{"formula": "Hf3Zr4Fe2", "sg": "P-1", "xc": "r²SCAN", "Hf 5d orbital occupancy per atom": 3.1, "occupied Hf 5d band center relative to the Fermi level [eV]": -1.72, "Zr 4d orbital occupancy per atom": 3.1, "occupied Zr 4d band center relative to the Fermi level [eV]": -1.50, "Fe 3d orbital occupancy per atom": 6.9, "occupied Fe 3d band center relative to the Fermi level [eV]": -1.91}
{"formula": "C5H6Br2S5", "sg": "P-1, no. 2", "xc": "r2SCAN + spin-orbit coupling", "valence-band spin splitting [meV]": 0.00, "valence-band linear Rashba/Dresselhaus spin-splitting coefficient [eV Å]": 0.00, "spin-splitting energy ΔE (CB) [meV]": 0.00, "spin-splitting coefficient α for conduction electrons [eV Å]": 0.00}
{"formula": "Np2NaCl8", "sg": "P-1, no. 2", "xc": "r2SCAN+rVV10", "Js [T]": 0.27}
{"formula": "Tl5PS4Br2", "sg": "Amm2, no. 38", "xc": "r2SCAN+rVV10", "electron effective mass along the b axis [m_e]": 0.30, "electron effective mass along the a axis [m_e]": 0.47, "me* along c [m_e]": 0.84}